Calculated properties

DFT-r2SCAN predicts that the (001) surface of LiTiO(PO₄) (space group Pnma, No. 62) (a half-occupied layer of O termination above Ti, O, P, O, Li₂O₂, O, P, O, Ti and 4 O, from the bulk band edges) has an electron affinity of 3.22 eV.